{"formula": "Pt3CoSi4", "sg": "Pm", "xc": "PET-OMat-S (machine-learned potential)", "bulk modulus B [GPa]": 181}
{"formula": "ScInN2", "sg": "R-3m", "xc": "PBE", "enthalpy of formation [eV per atom]": -0.81}
{"formula": "Al₂Ga₃InP₆", "sg": "P3m1", "xc": "SevenNet-0 (machine-learned potential)", "VRH shear modulus G [GPa]": 28.77, "polycrystalline Young's modulus (Hill) [GPa]": 76.18, "elastic stiffness c11 [GPa]": 114.6, "elastic stiffness c12 [GPa]": 53.35, "elastic stiffness c13 [GPa]": 48.14, "elastic stiffness c33 [GPa]": 120.3}
{"formula": "ordered Sn₁.₅Ge₁.₅N₄", "sg": "P-6", "case": "[1-100] axis strained uniaxially by +2%", "xc": "PBE", "remark": "doubtful", "harmonic average of the effective mass of holes over crystal directions [m0]": 2.544}